Computed values

| Crystal | Space group | System | experiment | Functional | Remark | Formation energy from the elements [eV/atom] |
|---|---|---|---|---|---|---|
| Hf6SnGeN2 | Amm2 | 1 + 1 superlattice | - | MS0 | doubtful: it includes the strain energy of another functional's geometry | -1.06 |
| LaAg₂AlPb | #107 | 1/1 SL | - | DFT-PBEsol | - | -0.34 |
| In₂AsP | #129 | 2/2 SL | - | RPA@r2SCAN | - | -0.06 |
| Ba₂GaNbO₆ | #225 | - | - | DFT-r2SCAN | - | -2.99 |
| Os₄Ga | #87 | - | - | optB86b-vdW | doubtful: it includes the strain energy of another functional's geometry | 0.23 |
| CaMgZn₂O₂S₂ | #156 | 1/1 SL | - | DFT-r2SCAN | - | -1.90 |
| Ag₄InGa | #38 | 1/1 SL | - | DFT-HSE06 | - | -0.04 |
| ZrNbC | P3m1 | 3 + 3 superlattice | - | DFT-PBEsol | - | -0.56 |
| TaNbPd6 | Pmm2 | 1 + 1 superlattice | - | SOGGA | - | -0.49 |
| VMoB₃ | #12 | 2/2 SL | - | MACE-MPA-0 (machine-learned potential) | - | -0.60 |
| phosphonitrilic chloride | #36 | - | P3N3Cl6 (Pnma): formation enthalpy = -194.1 kcal/mol (298 K) | rev-vdW-DF2 | - | -0.67 |
| chalcopyrite MgGeSb₂ | - | - | - | DFT-HSE06 | - | -0.13 |